A freestanding (100) thin film (t = 1.14 nm) of Rh (space group Fm-3m, No. 225) (thickness: 6 atomic layers, adsorbate: H (ordered, top side only), coverage: 6.9 atoms/nm²) was studied in PBEsol on rescaled r2SCAN geometries, where its N(EF) per atom of the conductor equals 1.24 states/(eV atom).

A freestanding (110) thin film (t = 0.95 nm) of Ir (space group Fm-3m, No. 225) (7-layer slab) was studied in r²SCAN, where its density of states at the Fermi level equals 1.37 states/(eV atom).

A random distribution of interstitial oxygen in Al3 Sc1 (space group Pm-3m, No. 221) (concentration of 2.9 per 100 host sites) was studied in GGA-PBEsol, where its density of states at the Fermi level equals 0.34 states/(eV atom).